binary-encounter-Bethe (BEB) theory on Hartree-Fock orbitals with an ωB97M-V threshold gives gaseous HfO2 (name: hafnium dioxide) (remark: not checked against measurements; Hartree-Fock's electronic state may differ from DFT's) a 10 eV total electron ionisation (EI) cross-section of 0.0847 Å², a 12 eV total electron ionisation (EI) cross-section of 0.460 Å², a 15 eV total electron ionisation (EI) cross-section of 1.70 Å², a 20 eV total electron ionisation (EI) cross-section of 3.51 Å², a 30 eV total electron ionisation (EI) cross-section of 5.68 Å² and a 50 eV total electron ionisation (EI) cross-section of 7.50 Å². binary-encounter-Bethe (BEB) theory on Hartree-Fock orbitals with an ωB97M-V threshold gives gaseous S(OMe)2 (name: dimethoxosulfur) (remark: not checked against measurements) a 10 eV total electron ionisation (EI) cross-section of 0.235 Å², a 12 eV total electron ionisation (EI) cross-section of 0.609 Å², a 15 eV total electron ionisation (EI) cross-section of 1.44 Å², a 20 eV total electron ionisation (EI) cross-section of 3.52 Å², a 30 eV total electron ionisation (EI) cross-section of 7.17 Å² and a 50 eV total electron ionisation (EI) cross-section of 10.5 Å².